Simulation summary

According to DFT (LDA), PdTeO₃ in No. 11 has a theoretical band gap of 0.4 eV.
At the HSE12s level, Ti₈Fe₆IrPt in No. 139 shows a theoretical band gap of 0.0 eV.
According to HSE06+D3, GeI4 in I-42m (at 6 GPa) has a conduction-band effective mass of 0.36 m0.
According to rSCAN, HfNbN in P4/nmm has a DOS within ~0.2 eV of EF of 0.460 states/eV per atom.